DFT results

According to r2SCAN on r2SCAN+rVV10 geometries, adsorbed atomic Br on bare Ru(0001) surface (adsorbate coverage of 0.99 per nm²) has a work function Φ of the adsorbate/substrate system of 4.90 eV.

According to HSE06+rVV10 on r2SCAN+rVV10 geometries, Ni adatom on free-standing 1L 1H-MoTe2 with one V_Mo point defect (remark: not checked against measurements; assumes that the spin changes freely) has an E_b for penetration through the sheet, from the most stable site of 0.24 eV.

At the DD-PBE0 level, interstitial O in amorphous In-Ga-Zn-O with an In:Ga:Zn atomic ratio of 2:3:1 (where the defect of charge 0 is a peroxide species, each O coordinated to Ga and In, the first at 1.94 and 2.12 Å, the second at 2.00 and 2.61 Å, respectively) (remark: a learned potential made the glass; not checked against measurements, and a related check on crystals missed; a single hole may be bound too weakly; one site in one model; includes a lasting rearrangement of the glass) shows an effective correlation energy U of -0.78 eV.

According to ωB97M-V/SMD//B3LYP-D4, Al–N bond cleavage by aqueous HF in [Al(OH)3–NH2]⁻ (a cluster model of AlN in alkaline solution) (with 3 extra explicit water molecules and 1 M etchant, route where the new group first attaches to the metal) (remark: this method missed its lab check; the metal has fewer neighbors than in many solids, so may react far more easily than its film; the metal may hold too few waters; ωB97M-V's barriers on metals are below measured ones) has a Gibbs free energy of activation ΔG‡ at 25 °C for the greatest climb from the reactants or any previously reached minimum of 11.5 kJ/mol and a per-bond log10 TST rate (rate in s⁻¹) for 1 M etchant at T = 25 °C of 10.8.

At the r2SCAN level, As at an interstitial site (As_i) in c-silicon (net spin moment: 1 μB for charge 0, 0 μB for charge -1) (remark: one vibration describes it poorly; such values missed their lab check) shows a Huang–Rhys S of the final charge state 0 after a vertical transition at the geometry of charge state -1 of 11, an effective phonon energy at charge 0, 0/-1 configuration coordinate of 9 meV, a Huang–Rhys S of the final charge state -1 after a vertical transition at the geometry of charge state 0 of 11 and an effective phonon energy at charge -1, 0/-1 configuration coordinate of 10 meV.

At the ωB97X-D3(BJ) level, gaseous HfCl4(py)⁻ (doublet, anion of: tetrachloro(pyridine)hafnium) shows a Hirshfeld charge q(Hf) of 0.58 e, a minimum Hirshfeld atomic charge q(Cl) of -0.31 e, a highest net charge on an individual chlorine atom from Hirshfeld population analysis of -0.29 e, a Hirshfeld charge on the pyridine ligand of -0.37 e, a Hf Hirshfeld spin population of 0.09 and a least positive Hirshfeld spin population of any chlorine atom of 0.00.

At the r2SCAN+rVV10//rev-vdW-DF2 level, CHCHCCH/IrSi(011), Si-terminated, axes b < a < c (remark: the same calculation in rev-vdW-DF2 missed its lab check) shows a formation energy w.r.t. CH4(g) + H2(g) of 4.91 eV.

At the scalar-relativistic r2SCAN level, an isolated pair of neutral Rb and Ag atoms (lowest electronic state found, relative to the separate atoms) (remark: not checked against measurements) shows an interatomic potential energy U(r) at r = 0.7 Å of 867.1 eV, an interatomic potential energy U(r) at r = 0.8 Å of 530.1 eV, an interatomic potential energy U(r) at r = 0.9 Å of 322.4 eV, an interatomic potential energy U(r) at r = 1 Å of 199.1 eV, an interatomic potential energy U(r) at r = 1.1 Å of 126.0 eV and an interatomic potential energy U(r) at r = 1.2 Å of 81.51 eV.

At the r2SCAN+rVV10 level, a polar o-phase (Pca21) Hf0.5Zr0.5O2(001) capacitor with NiO2-terminated LaNiO3(001) top and bottom electrodes shorted together (8 cation planes thick, ordered alloy, cubic perovskite LaNiO3 strained to fit the film, abrupt single-domain model, polarization counted from cubic fluorite, planes counted from the interface that the polarization points away from) (remark: not checked against measurements; the electrode is strained by up to 6.2%; an electrode reconstructed) shows an average cation Bader charge in cation layer 1 of 2.66 e, an average cation Bader charge in cation layer 2 of 2.68 e, an average cation Bader charge in cation layer 3 of 2.67 e, an average cation Bader charge in cation layer 4 of 2.67 e, an average cation Bader charge in cation layer 5 of 2.67 e and an average cation Bader charge in cation layer 6 of 2.67 e.

At the HSE06+rVV10 on r2SCAN+rVV10 geometries level, single Ga atom on freestanding 1H-MoS2 monolayer with two adjacent S column vacancies (four S atoms missing) (remark: not checked against measurements; leaving the opening costs more) shows a ΔE‡ for passage through the sheet, relative to the landing site of 0.94 eV.

According to r2SCAN+rVV10, monoclinic (P21/c) HfO2 with N on 9.38% of the anion sites and compensating vacancies on 4.69% of the O sites (stress-free, Hf32O55N6 cell) (remark: not checked against measurements) has a pseudocubic lattice parameter, shortest axis of 5.109 angstrom, an intermediate-length cell edge in the pseudocubic setting of 5.151 angstrom and a longest cell edge in the pseudocubic setting of 5.271 angstrom.

According to scalar-relativistic CCSD(T), an isolated system of one neutral carbon atom and one neutral potassium atom (lowest state found, E(AB) − E(A) − E(B)) (remark: not checked against measurements) has an interatomic potential energy U(r) at r = 0.8 Å of 73.85 eV, an interatomic potential energy U(r) at r = 0.9 Å of 44.29 eV, an interatomic potential energy U(r) at r = 1 Å of 27.15 eV, an interatomic potential energy U(r) at r = 1.1 Å of 17.22 eV, an interatomic potential energy U(r) at r = 1.2 Å of 11.38 eV and an interatomic potential energy U(r) at r = 1.3 Å of 7.831 eV.